## CsTaBr2Cl4 (#15)
r2SCAN+rVV10 results
theoretical density: 4.27 g/cc
decomposition energy ΔE_d (compound minus competing phases): 5 meV/atom
cohesive energy (E_coh): 3.90 eV/atom

## Cu2SiSe3 (#36)
hybrid DFT (HSE06) results
volume: 21 Å³ per atom

## Sr2Ag(BO3)2 (#12)
DFT (r2SCAN) results
net spin moment: 0.0 μ_B/atom

## Ta2Co3OsBe2 (#224)
DFT (r2SCAN) results
net spin moment: 0.0 μ_B/atom

## RhAsTe (Pmn21)
r2SCAN+rVV10 results
formation enthalpy: -0.5 eV/atom

## CaZnH4 (Cmcm)
DFT (r2SCAN) results
volume: 12 Å³ per atom

## Ti5SnS4 (P-6m2)
DFT (PBE) results
modulus of elasticity in shear: 80 GPa
Young's modulus: 197 GPa

## CrReRuP (#82)
DFT (r2SCAN) results
formation enthalpy: -0.3 eV/atom

## hafnium monosilicide (HfSi) (#221)
DFT (r2SCAN) results
net spin moment: 0.0 μ_B/atom

## NaBiHf2O6 (Pmc21)
DFT (r2SCAN) results
net spin moment: 0.0 μ_B/atom

## Ac2CoAlO6 (#225)
DFT (r2SCAN) results
formation enthalpy: -3.1 eV/atom

## K4CaAs2 (#115)
hybrid DFT (HSE06) results
theoretical E_gap: 1.3 eV

## AgAuF6 (P42/mcm)
hybrid DFT (HSE06) results
theoretical minimum direct band gap: 1.54 eV
theoretical SOC-corrected band gap: 1.55 eV

## BiHg3I3 (P31m)
G0W0 with spin-orbit coupling results
theoretical E_gap: 1.4 eV

## BaCo2P4 (#139), no spin
DFT (r2SCAN) results
volume: 17 Å³ per atom

## AgCrF6 (#148)
r2SCAN+U results
largest site-resolved magnetic moment: 1.89 μB
magnetization: 0.12 T